Calculated properties

Task: estimate the DFT-HSE06 result for GeTe₂F₁₂ (Pnnm, #58).
Answer: electronic permittivity 2.12, refractive index 1.46, birefringence 0.090, reflectance below the gap 0.034 and electronic polarisability 15.9 Å³ per formula unit